Within r2SCAN+rVV10, Pnnm PtGe2(101) on F-43m ScPdSb(100) is found to have a shortest nearest-neighbour distance across the interface of 2.52 Å and an interface dipole potential step ΔV of 0.57 eV.